Relaxed structures from a DFT study of the Ga vacancy at the As core of the Frank partial of vacancy type in GaAs (F-43m)

They can include metastable forms and reference structures, such as a clean host or a free molecule. Learned potentials proposed many of the starting structures, and made any amorphous part.

The defect in the dipole's cell (As308Ga307, net moment 1 μB), relaxed in r2SCAN:
615
Lattice="21.3215 -21.2769 -1.8854 20.0624 21.2769 1.9412 0 0 16.0337" pbc="T T T"
Ga 26.284 -11.04 0.033
As 26.291 -8.582 0.033
Ga 21.703 -7.754 0.05
Ga 28.539 -7.618 0.011
As 33.071 -7.472 0.035
Ga 7.892 -6.591 0.042
As 21.715 -5.308 0.047
As 28.515 -5.209 0.022
As 14.849 -4.941 0.041
Ga 24.015 -4.543 0.038
As 7.961 -4.113 0.035
Ga 30.561 -3.887 0.037
Ga 10.326 -3.493 0.01
Ga 3.359 -2.953 0.031
As 24.115 -2.108 0.036
Ga 29.555 -1.7 0.027
Ga 26.378 -1.223 0.019
As 3.502 -0.468 0.042
As 19.1 -18.345 0.092
Ga 21.487 -17.581 0.097
As 21.577 -15.117 0.074
Ga 23.934 -14.338 0.065
Ga 16.943 -14.098 0.076
As 23.965 -11.874 0.052
As 16.999 -11.631 0.067
Ga 19.345 -10.946 0.063
Ga 12.43 -10.382 0.072
As 19.38 -8.495 0.057
As 12.444 -7.924 0.079
Ga 14.813 -7.378 0.054
Ga 35.274 -6.275 0.053
Ga 17.198 -4.337 0.054
As 35.281 -3.746 0.051
Ga 37.638 -2.858 0.057
As 17.27 -1.916 0.069
Ga 19.585 -1.183 0.052
Ga 12.734 -0.922 0.113
As 37.706 -0.36 0.051
Ga 8.355 0.248 0.062
Ga 9.452 7.565 1.801
As 14.098 7.577 1.904
As 9.526 10.023 1.88
As 16.304 10.997 1.95
Ga 11.684 11.316 1.917
As 27.467 -11.785 2.048
Ga 29.684 -10.631 2.024
As 29.761 -8.167 2.035
Ga 25.152 -7.766 2.04
Ga 31.895 -6.798 2.043
As 25.156 -5.315 2.039
Ga 27.416 -4.388 2.027
As 31.892 -4.287 2.042
Ga 13.755 -4.076 2.05
As 4.507 -3.829 2.036
Ga 6.895 -3.145 2.037
Ga 34.056 -2.944 2.048
As 27.739 -1.957 2.029
Ga 23.008 -1.248 2.044
As 34.063 -0.311 2.04
Ga 4.78 0.32 2.045
Ga 31.876 0.995 2.028
As 23.003 1.18 2.046
As 16.229 1.356 2.034
Ga 25.309 1.959 2.033
Ga 18.528 2.107 2.024
As 4.955 2.822 2.025
As 32.155 3.48 2.02
Ga 34.539 4.033 2.024
As 25.307 4.366 2.024
Ga 27.651 4.938 2.019
Ga 20.844 5.313 2.027
As 7.341 6.19 1.955
As 34.649 6.522 2.012
As 27.727 7.372 2.005
As 20.849 7.747 1.995
Ga 30.106 7.878 2.007
Ga 23.166 8.494 1.997
Ga 16.328 8.551 1.965
As 30.126 10.336 1.998
As 23.197 10.937 1.984
Ga 25.539 11.631 1.989
Ga 18.608 11.851 1.965
As 25.585 14.081 1.98
As 18.636 14.309 1.956
Ga 20.977 15.101 1.967
As 21.047 17.561 1.96
As 22.668 -18.407 2.109
Ga 17.932 -17.491 2.095
As 25.108 -15.146 2.076
As 18.058 -15.011 2.08
Ga 20.419 -14.277 2.079
Ga 27.448 -14.285 2.051
As 20.477 -11.813 2.066
As 13.545 -11.324 2.065
Ga 22.813 -11.045 2.058
Ga 15.898 -10.709 2.07
As 22.843 -8.586 2.051
As 15.924 -8.256 2.067
Ga 18.271 -7.619 2.062
As 8.973 -7.54 2.053
Ga 11.326 -6.939 2.064
As 18.3 -5.181 2.063
As 11.351 -4.456 2.076
Ga 20.616 -4.454 2.053
As 20.701 -2.017 2.055
Ga 16.149 -1.06 2.06
As 7.119 -0.633 2.067
Ga 38.949 0.45 2.051
Ga 7.362 3.616 2.051
As 18.554 4.524 2.062
As 13.781 -1.654 2.17
Ga 13.937 5.181 2.179
As 11.524 4.723 2.607
As 12.62 1.538 3.11
As 10.837 6.889 3.672
Ga 12.91 8.242 3.895
As 12.9 10.679 3.918
As 15.15 14.234 3.943
As 17.502 17.591 3.949
As 19.967 20.874 3.949
As 26.282 -8.578 4.049
As 12.454 -7.927 4.042
Ga 28.516 -7.585 4.031
As 33.08 -7.491 4.041
As 28.503 -5.187 4.038
Ga 24.02 -4.545 4.046
Ga 30.561 -3.886 4.045
As 35.28 -3.748 4.049
Ga 3.35 -2.957 4.032
As 24.116 -2.111 4.049
Ga 29.555 -1.7 4.01
Ga 26.381 -1.229 4.041
As 3.474 -0.473 4.018
Ga 1.143 0.396 4.006
As 30.537 0.501 4.036
Ga 35.356 0.511 4.036
As 26.406 1.152 4.045
Ga 21.848 2.023 4.035
Ga 14.844 2.089 3.972
As 35.613 3.045 4.031
Ga 3.737 3.653 4.008
As 28.738 4.124 4.042
As 21.919 4.456 4.039
Ga 31.125 4.486 4.037
Ga 24.226 5.2 4.043
As 31.211 6.946 4.017
Ga 33.574 7.49 4.017
As 24.274 7.63 4.001
As 17.432 7.763 3.992
Ga 26.615 8.29 3.987
Ga 19.729 8.58 4.001
As 26.648 10.726 3.987
As 19.747 11.028 3.977
Ga 29.022 11.274 3.998
Ga 15.132 11.754 3.952
Ga 22.075 11.799 3.985
As 22.122 14.254 3.974
Ga 24.477 14.978 3.985
Ga 17.466 15.121 3.957
Ga 19.872 18.397 3.958
As 19.098 -18.346 4.104
Ga 21.485 -17.583 4.113
As 21.573 -15.119 4.088
Ga 23.929 -14.34 4.082
Ga 16.941 -14.104 4.081
As 23.957 -11.875 4.066
As 17 -11.638 4.071
Ga 26.271 -11.037 4.052
Ga 19.346 -10.949 4.07
Ga 12.439 -10.382 4.058
As 19.383 -8.498 4.064
Ga 21.706 -7.756 4.056
Ga 14.816 -7.354 4.075
Ga 7.865 -6.616 4.058
Ga 35.276 -6.278 4.057
As 21.719 -5.31 4.054
As 14.845 -4.911 4.081
Ga 17.194 -4.308 4.062
As 7.91 -4.144 4.062
Ga 37.636 -2.857 4.063
As 17.265 -1.882 4.068
Ga 19.579 -1.166 4.053
As 37.703 -0.359 4.053
As 19.54 1.265 4.067
As 8.546 2.618 4.075
As 15.159 4.469 4.114
Ga 17.416 5.33 4.058
Ga 10.28 -3.61 4.172
Ga 12.653 -0.599 4.171
Ga 8.217 0.124 4.172
Ga 11.045 3 4.295
As 10.332 -1.193 4.83
Ga 28.619 1.833 4.798
Ga 9.554 7.313 5.805
As 9.598 9.864 5.84
As 7.339 6.145 5.913
As 13.99 7.507 5.946
Ga 11.691 11.284 5.923
As 27.485 -11.803 6.042
Ga 29.716 -10.673 5.963
As 29.774 -8.195 6.007
Ga 31.898 -6.804 6.04
Ga 27.415 -4.381 6.046
As 31.895 -4.288 6.048
As 4.467 -3.846 6.044
As 27.755 -1.953 6.044
As 34.125 -0.343 6.05
Ga 4.647 0.339 6.044
Ga 31.936 0.873 6.038
As 22.938 1.172 6.037
Ga 25.22 1.918 6.031
As 4.939 2.822 6.013
As 32.152 3.415 6.029
Ga 7.364 3.596 6.036
Ga 34.525 4.023 6.033
As 25.345 4.347 6.028
Ga 27.674 5.069 6.024
Ga 20.807 5.295 6.043
As 34.647 6.512 6.023
As 27.711 7.467 6.011
As 20.857 7.736 6
Ga 30.107 7.896 6.014
Ga 16.243 8.505 5.986
Ga 23.17 8.487 6.004
As 30.134 10.35 6.005
As 23.191 10.928 5.991
As 16.282 10.968 5.965
Ga 25.536 11.597 5.997
Ga 18.59 11.838 5.977
As 25.568 14.05 5.991
As 18.627 14.301 5.965
Ga 20.969 15.095 5.974
As 21.039 17.557 5.965
As 22.681 -18.407 6.121
Ga 17.929 -17.491 6.104
As 25.129 -15.147 6.082
As 18.054 -15.009 6.09
Ga 20.414 -14.276 6.089
Ga 27.486 -14.31 6.057
As 20.474 -11.811 6.077
As 13.539 -11.314 6.072
Ga 22.809 -11.042 6.069
Ga 15.897 -10.723 6.073
As 22.841 -8.583 6.063
As 15.928 -8.276 6.065
Ga 25.149 -7.761 6.053
As 8.974 -7.563 6.06
Ga 18.27 -7.62 6.065
Ga 11.359 -7.08 6.071
As 25.156 -5.311 6.052
As 18.297 -5.183 6.061
As 11.407 -4.651 6.075
Ga 20.611 -4.458 6.057
Ga 13.735 -3.98 6.078
Ga 6.836 -3.161 6.067
Ga 34.073 -2.962 6.056
As 20.68 -2.023 6.061
As 13.833 -1.531 6.116
Ga 22.988 -1.255 6.05
Ga 16.187 -1.014 6.08
As 6.904 -0.633 6.102
Ga 38.945 0.449 6.062
As 16.017 1.383 6.067
Ga 18.356 2.11 6.054
As 18.506 4.533 6.075
Ga 13.883 5.059 6.098
As 12.092 3.426 6.431
Ga 28.616 1.835 7.269
As 10.37 -1.18 7.363
As 10.7 6.851 7.867
Ga 12.824 8.188 7.945
As 12.875 10.649 7.941
Ga 26.285 -11.04 8.05
Ga 28.541 -7.619 8.028
As 28.516 -5.21 8.039
As 14.848 -4.945 8.048
Ga 10.278 -3.613 7.982
Ga 3.345 -2.955 8.049
Ga 29.557 -1.702 8.042
Ga 26.377 -1.223 8.034
Ga 8.312 0.203 7.983
Ga 1.139 0.397 8.037
As 30.533 0.502 8.036
As 26.401 1.157 8.024
As 19.557 1.262 8.026
Ga 21.858 2.019 8.041
As 35.612 3.043 8.04
Ga 3.761 3.653 8.018
As 28.736 4.129 8.011
As 21.922 4.452 8.039
Ga 31.124 4.487 8.017
Ga 24.227 5.196 8.014
As 31.21 6.946 8.016
Ga 33.571 7.498 8.021
As 24.27 7.626 8.013
As 17.447 7.777 7.986
Ga 26.61 8.281 8.033
Ga 19.74 8.584 7.994
As 26.64 10.714 8.013
As 19.749 11.03 7.983
Ga 29.012 11.259 8.009
Ga 15.109 11.746 7.961
Ga 22.074 11.795 7.992
As 15.141 14.232 7.954
As 22.111 14.248 7.982
Ga 24.461 14.963 7.989
Ga 17.461 15.121 7.965
As 17.499 17.592 7.957
Ga 19.871 18.399 7.967
As 19.972 20.877 7.961
As 19.099 -18.345 8.111
Ga 21.486 -17.581 8.116
As 21.577 -15.117 8.092
Ga 23.934 -14.338 8.083
Ga 16.942 -14.098 8.093
As 23.966 -11.874 8.069
As 16.999 -11.632 8.082
Ga 19.344 -10.944 8.079
Ga 12.432 -10.403 8.087
As 26.292 -8.582 8.051
As 19.379 -8.492 8.072
As 12.451 -7.953 8.091
Ga 21.702 -7.753 8.066
As 33.074 -7.474 8.056
Ga 14.814 -7.379 8.06
Ga 7.867 -6.632 8.062
Ga 35.275 -6.276 8.073
As 21.714 -5.307 8.062
Ga 24.014 -4.541 8.054
Ga 17.194 -4.323 8.066
As 7.913 -4.164 8.051
Ga 30.563 -3.89 8.052
As 35.281 -3.747 8.07
Ga 37.638 -2.858 8.076
As 24.114 -2.107 8.052
As 17.258 -1.905 8.079
Ga 19.568 -1.169 8.069
Ga 12.697 -0.58 8.103
As 3.465 -0.47 8.061
As 37.705 -0.36 8.072
Ga 35.357 0.509 8.064
As 8.573 2.82 8.066
As 15.112 4.515 8.134
Ga 17.383 5.349 8.085
Ga 14.954 2.111 8.207
Ga 10.719 4.345 8.207
As 12.602 1.757 8.878
Ga 9.461 7.567 9.816
As 9.529 10.023 9.902
Ga 11.689 11.312 9.941
Ga 29.683 -10.629 10.041
Ga 27.415 -4.387 10.042
As 4.497 -3.833 10.049
As 27.739 -1.956 10.044
As 7.114 -0.644 10.028
Ga 4.781 0.317 10.033
Ga 31.875 0.995 10.045
As 22.997 1.181 10.042
Ga 25.304 1.957 10.04
As 4.962 2.82 10.038
As 32.154 3.48 10.037
Ga 34.539 4.034 10.041
As 25.303 4.364 10.038
Ga 27.648 4.934 10.035
Ga 20.827 5.306 10.043
As 7.35 6.186 9.966
As 34.648 6.522 10.03
As 27.724 7.367 10.021
As 14.089 7.64 9.951
As 20.846 7.743 10.011
Ga 30.103 7.872 10.023
Ga 23.16 8.485 10.014
Ga 16.332 8.575 9.984
As 30.124 10.329 10.015
As 23.187 10.926 10
As 16.306 11.016 9.971
Ga 25.527 11.611 10.006
Ga 18.61 11.861 9.983
As 25.563 14.057 9.996
As 18.635 14.316 9.974
Ga 20.974 15.102 9.984
As 21.038 17.561 9.977
As 22.675 -18.409 10.125
Ga 17.933 -17.491 10.113
As 25.111 -15.149 10.091
As 18.058 -15.01 10.098
Ga 20.419 -14.276 10.096
Ga 27.45 -14.289 10.061
As 20.476 -11.811 10.083
As 27.468 -11.788 10.063
As 13.544 -11.325 10.089
Ga 22.812 -11.044 10.074
Ga 15.897 -10.711 10.084
As 22.842 -8.586 10.067
As 15.923 -8.26 10.077
As 29.76 -8.166 10.053
Ga 25.152 -7.766 10.056
As 8.961 -7.56 10.072
Ga 18.269 -7.617 10.077
Ga 11.318 -6.974 10.064
Ga 31.895 -6.798 10.061
As 25.156 -5.314 10.055
As 18.297 -5.178 10.074
As 11.333 -4.509 10.056
Ga 20.613 -4.453 10.066
As 31.892 -4.286 10.06
Ga 13.731 -4.11 10.054
Ga 6.885 -3.161 10.053
Ga 34.056 -2.944 10.066
As 20.697 -2.017 10.063
As 13.737 -1.715 10.053
Ga 23.004 -1.247 10.058
Ga 16.101 -1.082 10.072
As 34.063 -0.311 10.059
Ga 38.948 0.45 10.075
As 16.266 1.31 10.09
Ga 18.527 2.095 10.058
Ga 7.374 3.61 10.056
As 18.54 4.523 10.062
Ga 13.977 5.248 10.158
As 11.558 4.738 10.613
As 12.754 1.511 11.411
As 10.836 6.884 11.697
Ga 12.898 8.249 11.943
Ga 28.514 -7.583 12.047
Ga 29.553 -1.698 12.025
As 3.509 -0.473 12.036
Ga 1.167 0.393 12.026
Ga 15.038 2.12 12.014
As 35.613 3.047 12.05
Ga 3.745 3.648 12.023
As 31.209 6.945 12.034
Ga 33.573 7.49 12.037
As 24.272 7.626 12.019
As 17.437 7.773 12.008
Ga 26.612 8.284 12.005
Ga 19.734 8.585 12.016
As 12.895 10.685 11.956
As 26.641 10.716 12.004
As 19.747 11.031 11.995
Ga 29.015 11.26 12.016
Ga 15.13 11.754 11.978
Ga 22.074 11.798 12.002
As 15.149 14.234 11.967
As 22.117 14.253 11.991
Ga 24.471 14.972 12.001
Ga 17.466 15.121 11.978
As 17.502 17.591 11.969
Ga 19.872 18.396 11.98
As 19.966 20.874 11.977
As 19.102 -18.345 12.121
Ga 21.489 -17.584 12.128
As 21.575 -15.119 12.104
Ga 23.931 -14.342 12.096
Ga 16.941 -14.102 12.099
As 23.957 -11.876 12.082
As 16.998 -11.635 12.088
Ga 26.27 -11.039 12.066
Ga 19.344 -10.948 12.087
Ga 12.435 -10.374 12.08
As 26.281 -8.579 12.064
As 19.381 -8.497 12.079
As 12.445 -7.918 12.066
Ga 21.704 -7.755 12.072
As 33.076 -7.484 12.064
Ga 14.813 -7.371 12.087
Ga 7.855 -6.623 12.075
Ga 35.275 -6.276 12.079
As 21.717 -5.309 12.068
As 28.501 -5.185 12.055
As 14.845 -4.936 12.077
Ga 24.018 -4.544 12.062
Ga 17.193 -4.323 12.081
As 7.896 -4.158 12.075
Ga 30.559 -3.884 12.061
As 35.281 -3.747 12.069
Ga 10.26 -3.609 12.113
Ga 3.36 -2.956 12.053
Ga 37.637 -2.857 12.083
As 24.116 -2.11 12.062
As 17.26 -1.9 12.068
Ga 19.577 -1.175 12.062
Ga 26.381 -1.228 12.057
Ga 12.653 -0.793 12.053
As 37.704 -0.359 12.074
Ga 8.278 0.109 12.093
As 30.536 0.503 12.053
Ga 35.356 0.512 12.055
As 26.404 1.153 12.056
As 19.592 1.255 12.072
Ga 21.886 2.021 12.051
As 8.558 2.619 12.079
As 28.737 4.125 12.059
As 15.169 4.502 12.119
As 21.92 4.454 12.052
Ga 31.124 4.486 12.053
Ga 24.226 5.198 12.059
Ga 17.43 5.345 12.062
Ga 11.035 3.074 12.345
As 10.334 -1.226 12.581
Ga 28.617 1.834 12.814
Ga 9.543 7.317 13.816
As 7.335 6.144 13.927
As 9.593 9.867 13.86
Ga 29.709 -10.67 13.98
As 29.771 -8.192 14.024
As 4.949 2.817 14.027
As 32.152 3.416 14.046
Ga 7.367 3.594 14.047
As 25.348 4.347 14.044
Ga 27.676 5.071 14.042
As 34.646 6.514 14.043
As 13.988 7.461 13.982
As 27.712 7.468 14.03
As 20.86 7.737 14.016
Ga 30.108 7.896 14.032
Ga 16.237 8.483 14.005
Ga 23.173 8.488 14.022
As 30.132 10.349 14.025
As 23.188 10.926 14.008
As 16.279 10.951 13.987
Ga 11.683 11.294 13.951
Ga 25.532 11.594 14.015
Ga 18.587 11.829 13.997
As 25.561 14.043 14.007
As 18.626 14.294 13.985
Ga 20.969 15.093 13.994
As 21.045 17.556 13.985
As 22.686 -18.407 14.136
Ga 17.931 -17.49 14.12
As 25.128 -15.149 14.098
As 18.055 -15.008 14.107
Ga 20.415 -14.275 14.105
Ga 27.483 -14.311 14.074
As 20.474 -11.811 14.093
As 27.482 -11.804 14.058
As 13.536 -11.306 14.093
Ga 22.808 -11.042 14.085
Ga 15.896 -10.721 14.093
As 22.84 -8.583 14.079
As 15.923 -8.275 14.086
Ga 25.148 -7.761 14.069
Ga 18.269 -7.627 14.084
As 8.98 -7.549 14.077
Ga 11.358 -7.025 14.092
Ga 31.893 -6.794 14.058
As 25.155 -5.31 14.068
As 18.298 -5.192 14.081
As 11.385 -4.589 14.088
Ga 20.612 -4.464 14.074
Ga 27.413 -4.379 14.063
As 31.892 -4.28 14.065
Ga 13.742 -4.034 14.077
As 4.491 -3.835 14.063
Ga 6.867 -3.126 14.083
Ga 34.071 -2.959 14.073
As 20.682 -2.029 14.071
As 27.754 -1.951 14.061
As 13.851 -1.579 14.074
Ga 22.992 -1.258 14.066
Ga 16.206 -1.059 14.096
As 7.011 -0.603 14.115
As 34.124 -0.341 14.067
Ga 4.719 0.324 14.059
Ga 38.955 0.45 14.079
Ga 31.936 0.874 14.055
As 22.957 1.169 14.059
As 16.178 1.37 14.092
Ga 25.234 1.917 14.052
Ga 18.503 2.123 14.078
Ga 34.524 4.024 14.052
As 18.524 4.538 14.082
Ga 13.85 4.995 14.1
Ga 20.826 5.302 14.061
As 12.123 3.319 14.509
Ga 28.618 1.835 15.287
As 10.424 -1.039 15.495
As 10.684 6.844 15.877
As 26.405 1.157 16.049
Ga 3.765 3.65 16.031
As 28.737 4.13 16.029
Ga 31.125 4.488 16.034
Ga 24.237 5.2 16.033
As 31.21 6.947 16.035
Ga 33.57 7.503 16.041
As 24.275 7.63 16.031
As 17.421 7.715 16.003
Ga 12.817 8.172 15.962
Ga 19.723 8.553 16.011
As 12.873 10.636 15.959
As 26.644 10.722 16.03
As 19.74 11.007 16
Ga 29.017 11.271 16.028
Ga 15.107 11.737 15.978
Ga 22.068 11.787 16.009
As 15.142 14.226 15.972
As 22.115 14.245 16
Ga 24.468 14.971 16.006
Ga 17.461 15.118 15.983
As 17.503 17.591 15.975
Ga 19.878 18.398 15.985
As 19.988 20.876 15.978
Ga 1.164 0.395 16.05
As 30.534 0.503 16.053
Ga 35.358 0.51 16.079
As 19.606 1.249 16.065
As 14.824 1.917 16.106
Ga 21.898 2.02 16.072
As 8.572 2.854 16.095
As 35.613 3.044 16.056
As 21.934 4.454 16.058
Ga 17.388 5.268 16.111
Ga 26.615 8.288 16.051
Ga 10.724 4.358 16.221
As 15.072 4.376 16.163
